Simulation summary

r2SCAN+rVV10 run on Ba₂AuI₃ [P2₁/m, #11] finished: shear modulus = 12 GPa, Young's modulus = 31 GPa
r2SCAN run on Bi₂TiO₅(001) surface [P2₁, #4] (remark: perhaps lowered by a distortion) finished: surface energy = 0.49 J/m2
r2SCAN run on ScPd₆Sn [P4/mmm, #123] finished: magnetic moment = 0.00 μB/atom
RPBE run on Ti₅AlGeSi₈(001) surface [P1̄, #2] finished: adsorption energy of N by RPBE = -0.61 eV